Computed values

formula & symmetry & system & method & density of states N(E) averaged over approximately EF ± 0.2 eV [states/eV per atom] & Fermi velocity averaged over the Fermi surface [10⁵ m/s] & E_strain [meV atom⁻¹] & uniaxial stress (+ tensile, − compressive) [GPa] \\
\hline
VNbCB & R3m & +3% uniaxial strain along [0001] & PW91 & 0.501 & 3.513 & 9.320 & 9.588 \\